{"formula": "Hf5Te4 (hafnium telluride)", "sg": "I4/m", "xc": "vdW-DF-cx", "density of states within about 0.4 eV of the Fermi level [states/eV per atom]": 0.587}
{"formula": "Ta2Nb5Pd", "sg": "I4/mmm", "xc": "mTASK", "density of states within about 0.4 eV of the Fermi level [states/eV per atom]": 0.896}
{"formula": "Cs2KNiF6", "sg": "Fm-3m", "case": "Rb substituting for Cs, 1 in 8", "xc": "r2SCAN meta-GGA", "density of states within about 0.4 eV of the Fermi level [states/eV per atom]": 0.431, "spin polarisation near the Fermi level [%]": -50.48, "net spin moment of the cell [μB]": 12, "largest spin moment on one atom [μB]": 2.192}
{"formula": "Y5SbBi4", "sg": "Immm", "xc": "r2SCAN meta-GGA", "density of states within about 0.4 eV of the Fermi level [states/eV per atom]": 0.130}
{"formula": "IrBiO4 (iridium bismuth oxide)", "sg": "P-1", "xc": "HSE06 hybrid DFT", "density of states within about 0.4 eV of the Fermi level [states/eV per atom]": 0.298}
{"formula": "YPt5Pd2", "sg": "Pbam", "case": "Ni substituting for Pd, 1 in 8", "xc": "r2SCAN meta-GGA", "density of states within about 0.4 eV of the Fermi level [states/eV per atom]": 0.912, "spin polarisation near the Fermi level [%]": -7.67, "net spin moment of the cell [μB]": 2.252, "largest spin moment on one atom [μB]": 1.098}
{"formula": "Ga5N4As", "sg": "R3m", "case": "neutral Ga vacancy (site 5 of 5), 30-atom cell", "xc": "DFT-LDA", "density of states within about 0.4 eV of the Fermi level [states/eV per atom]": 0.177}
{"formula": "TaWSe4", "sg": "Pmma", "case": "neutral Se vacancy (next to 2 Ta and 1 W), 24-atom cell", "xc": "r2SCAN meta-GGA", "remark": "doubtful: the average over energy may be far from the value at the Fermi level itself, and can even change the other way", "density of states within about 0.4 eV of the Fermi level [states/eV per atom]": 0.292}
{"formula": "Ca2LaCu4Si4 (calcium lanthanum copper silicide)", "sg": "Immm", "case": "neutral point defect Cu_Si (3-fold site), 33-atom supercell", "xc": "DFT-LDA", "density of states within about 0.4 eV of the Fermi level [states/eV per atom]": 0.451}
{"formula": "Ti3Nb2Al2C3", "sg": "R-3m", "case": "neutral N interstitial, 40-atom cell", "xc": "optB88-vdW", "density of states within about 0.4 eV of the Fermi level [states/eV per atom]": 0.407}
{"formula": "NbCrNi14 intermetallic", "sg": "P4/mmm", "case": "neutral point defect Nb_Ni (site 5 of 5), 32-atom supercell", "xc": "r2SCAN meta-GGA", "density of states within about 0.4 eV of the Fermi level [states/eV per atom]": 1.061, "spin polarisation near the Fermi level [%]": -26.15, "largest spin moment on one atom [μB]": 2.632}
{"formula": "Hf6CN", "sg": "P-31c", "xc": "DFT (PBEsol)", "density of states within about 0.4 eV of the Fermi level [states/eV per atom]": 0.742}
{"formula": "Sc2ZnAl2", "sg": "P4/mbm", "case": "Ga substituting for Al, 1 in 16", "xc": "r2SCAN meta-GGA", "density of states within about 0.4 eV of the Fermi level [states/eV per atom]": 0.472}
{"formula": "CsTi5Se8", "sg": "C2/m", "xc": "BEEF-vdW", "density of states within about 0.4 eV of the Fermi level [states/eV per atom]": 0.733}
{"formula": "Al27Cu2Ni16 intermetallic", "sg": "R3m", "case": "widely separated impurity pair", "xc": "r²SCAN+rVV10", "density of states within about 0.4 eV of the Fermi level [states/eV per atom]": 0.239}
{"formula": "Zr5Sn3S (zirconium tin sulfide)", "sg": "P6_3/mcm", "case": "neutral point defect Zr_Sn, 36-atom supercell", "xc": "r²SCAN+D3(BJ)", "density of states within about 0.4 eV of the Fermi level [states/eV per atom]": 0.524}